DFT results

Crystal; Symmetry; Case; Theory; Result
FeB; P-6m2; -; DFT-HSE06; near-Fermi-level density of states (DOS, window half-width ≈ 0.4 eV) 0.280 states/eV per atom
PbSbO2I; Cmcm; (100) surface, 5.7 Å film; DFT-PBEsol; E_vac − E_CBM 4.7 eV
Hf3Zr2S9Te; Cm; sheet, 1 layer; r2SCAN+rVV10; E_vac − E_CBM 5.1 eV
NbNi4(001); Imma; 12.2 Å thick layer; BEEF-vdW; work function Φ 5.0 eV